DFT results

Task: estimate the MACE-MPA-0 (machine-learned potential) result for ordered Cd0.5Zn0.5O in R-3m.
Answer: energy relative to the Pmc21 structure 89.02 meV/atom

Q: What does DFT-r2SCAN give for niobium dioxide in Fm-3m?
A: The density of states within about 0.2 eV of the Fermi level is 1.194 states/eV per atom, the mean Fermi velocity is 1.839 10⁵ m/s and the energy relative to the C2/m structure is 209.6 meV/atom.